DFT results

r2SCAN run on TiO2 (space group C2/m) finished: B0 = 191 GPa [experiment: TiO2 (phase not stated): bulk modulus = 214 GPa]
r2SCAN run on cubic Mg3 Te4 Zn1 (space group P-43m) finished: ΔHf = -0.92 eV per atom
r2SCAN run on Sc3ReC4 (space group Immm), (112) surface finished: E_surf = 1.81 J m⁻²
r2SCAN run on tetragonal Al4 Ni13 Pd2 Si1 (space group P4/m), neutral missing aluminum atom finished: change in net spin moment caused by a single vacancy = 1.65 μ_B
r2SCAN run on CaY7Ag2Si6As4 (space group R3m), (10-14) surface finished: E_surf = 1.12 J m⁻²
r²SCAN+rVV10 run on RuTeS (space group Pca21) finished: ρ = 7.86 g/cm^3, cohesive energy = 4.59 eV per atom
r2SCAN run on trigonal Ir15 O2 (space group P-3) finished: calculated energy gap = 0.00 eV
r²SCANh run on monoclinic Gd2 Mg1 O6 Zr1 (space group P2_1/c) finished: ΔHf = -3.59 eV per atom
the study of a defect in DD-RSH-CAM (with r²SCAN+rVV10's lattice and size correction) run on cubic Al4 As1 Sb3 (space group P-43m), hydrogen at an interstitial site finished: DD-RSH-CAM formation energy of H_i⁺ at the VBM referenced to H2 gas = 1.05 eV
r²SCAN+rVV10 run on tetragonal Ba1 Pb1 Se1 Te1 (space group P4mm) finished: calculated minimum direct energy gap = 1.59 eV
r2SCAN run on rhombohedral Li1 O6 Sc1 Ti2 (space group R3), (01-15) surface finished: E_surf = 1.23 J m⁻²
the study of adsorption in HSE06+D4 (starting from r²SCAN's structures) run on monoclinic As1 Cu3 S3 Se1 (space group Cm), (021) surface finished: hydrogen adsorption energy E_ads at the HSE06-D4 level = -1.26 eV, ΔE_ads(CH3) at the HSE06-D4 level = -0.64 eV, difference in adsorption energies (H minus CH3) at the HSE06-D4 level = -0.62 eV
r²SCAN+rVV10 run on trigonal B28 Cl14 Cs1 Y21 (space group P-3) finished: G = 26 GPa, elastic modulus = 64 GPa
r²SCANh run on tetragonal As32 Ge8 Si8 Sn1 Zn15 (space group P-4) finished: average volume per atom = 22.3 Å^3/atom
HSE06 run on Zn2AlSbTe2 (space group Cc) finished: calculated minimum direct energy gap = 2.27 eV, calculated Eg (with SOC) = 2.01 eV
r2SCAN run on Ru2NbIn (space group Fm-3m) finished: total magnetic moment per atom = 0.00 μ_B/atom